Calculations on hexagonal HfMn6Ga2Ge4 (P6/mmm, hexagonal) with DFT-r2SCAN yield a formation energy from the elements of -0.23 eV atom⁻¹.